DFT results

tungsten hemicarbide (space group P-31m, no. 162), vacancy-mediated migration of platinum, replacing tungsten, with a tungsten-site vacancy as its partner | DFT (r2SCAN) | Bader charge of Pt (in the lowest state): -0.46 e | magnetic moment of Pt (in the lowest state): 0 μB | relaxation volume (in the lowest state): -3.4 Å³ | shortest Pt-C distance (in the lowest state): 2.16 Å | shortest Pt-W distance (in the lowest state): 2.80 Å
amorphous In-Ga-Zn oxide (In:Ga:Zn = 1:1:2), O atom (neighbours Ga at 1.79 Å (which has 4 O), Ga at 1.80 Å (4 O)), defect-free, quenched sample 7, 1 eV broadening, energy scale calibrated to ZnO's measured peak | LAK with a full core hole on r2SCAN geometries (remark: not checked against measurements; a learned potential made the glass) | peak cross-section of the O K-edge absorption (1st of 2 peaks): 1.01 Mb | peak cross-section of the O K-edge absorption (2nd of 2 peaks): 0.33 Mb